DFT results

crystal  symmetry  functional  remark  result
AlTi4N3(0001) (P63/mmc) grown on ZrMo2O8(20-1) (C2/c)  -  r2SCAN+rVV10  -  shortest interatomic distance across the interface 1.95 Å; interface dipole -0.0860 eV
MgxZn1−xO (x = 0.1875)/MgxZn1−xO (x = 0.375) interface, (0001) orientation, at the in-plane lattice constant of GaN  -  HSE06+SOC  -  conduction-band edge of Mg0.375Zn0.625O above that of Mg0.1875Zn0.8125O 0.286 eV; theoretical Eg(Mg0.1875Zn0.8125O) 2.84 eV; theoretical Eg(Mg0.375Zn0.625O) 3.33 eV
R-3m Ba3As2O8(0001) on Cmcm Ta3N5(110)  -  r2SCAN+rVV10 with HSE06 band edges  -  valence-band edge of Ba3As2O8 above that of Ta3N5 -2.85 eV; conduction-band edge of Ba3As2O8 above that of Ta3N5 1.18 eV
TbTe(100) (Fm-3m) grown on Lu2Ti2O7(100) (Fd-3m)  -  r2SCAN+rVV10  this method failed a lab check: work of separation  work of separation (WoS) 1.49 J m⁻²
Fd-3m Pd13Te3(111) on Pm-3m TbZn(111)  -  r2SCAN+rVV10  -  work of separation (WoS) 4.41 J m⁻²; shortest interatomic distance across the interface 2.44 Å; contact potential difference Φ(Pd13Te3) − Φ(TbZn) 1.94 eV
MoS2(0001) (R3m) covered by CoSi2(111) (Fm-3m)  -  r2SCAN+rVV10 with HSE06 band edges  this method failed a lab check: a barrier's change between two metals on one substrate  ΦBn 0.696 eV; ΦBp 0.715 eV
a-SiO2 with an InSb metal gate  -  r2SCAN with HSE06 band edges  a learned potential made the glass; doubtful  ΦBp 5.18 eV
CuAlO2(01-12) (R-3m)/La2O3(0001) (P-3m1) stack  -  r2SCAN+rVV10 with HSE06 band edges  -  valence-band edge of CuAlO2 above that of La2O3 0.971 eV; conduction-band edge of CuAlO2 above that of La2O3 -0.806 eV
Lu(0001) (P63/mmc) grown on W(111) (Pm-3n)  -  r2SCAN+rVV10  -  work of separation (WoS) 4.36 J m⁻²; shortest interatomic distance across the interface 2.90 Å; contact potential difference Φ(Lu) − Φ(W) -1.04 eV
Ta5N6(10-10) (P63/mcm) grown on CaMoO4(001) (I41/a)  -  r2SCAN+rVV10  -  shortest interatomic distance across the interface 1.93 Å; interface dipole -0.335 eV
Nb in Cu at 750 K  -  r²SCAN  -  ΔG_seg (bulk → GB) -0.681 eV; solute segregation energy at the strongest trapping site -0.826 eV; change in crystal volume due to one solute atom 8.15 Å^3
trigonal Fe4MnTi  No. 156  r²SCAN  -  modulus of rigidity (G) 51 GPa; Young's modulus of elasticity 131 GPa